DFT results

Formula  Symmetry  Functional  Largest squared coupling factor of the longitudinal thickness mode [%]  d33,max [pC/N]  Piezoelectric coefficient e33 along the direction of its maximum [C m⁻²]  max. clamped-film piezoelectric constant e31,f [C m⁻²]  Maximum piezoelectric voltage constant g33 [mV m/N]  Largest ratio of the squared effective piezoelectric coefficient e31,f to the absolute permittivity [GPa]
Sr2I3Br  P21  r²SCAN+rVV10  14.2  27.4  0.67  0.37  240.1  1.5